First-principles data

DFT-PBE predicts that FeCoB [Pbcm] has a cell length a of 5.026 Å, a lattice constant b of 5.031 Å, a lattice parameter c of 4.204 Å, a mass per unit volume of 7.846 g cm⁻³, an average nearest-neighbor distance of 2.132 Å and a shortest center-to-vertex distance in the B coordination polyhedron of 2.102 Å.
DFT-PBE predicts that Al2AsSb [P3m1] has a cell length a of 4.216 Å, a lattice parameter c of 6.949 Å, a mass per unit volume of 3.891 g cm⁻³ and an average nearest-neighbor distance of 2.544 Å.
DFT-PBE gives Nd2Ti3Mn2Fe12 [R-3m, #166] a cell length a of 8.718 Å and a lattice parameter c of 12.65 Å.
DFT-PBEsol predicts that Bi2RuVO6 [P4/mmm, #123] (P = 4 GPa) has a cell length a of 5.411 Å, a lattice parameter c of 3.950 Å, a mass per unit volume of 9.561 g cm⁻³, an average nearest-neighbor distance of 2.069 Å, a shortest center-to-vertex distance in the Bi coordination polyhedron of 2.705 Å and a longest Bi–neighbour distance in the first coordination sphere of 2.750 Å.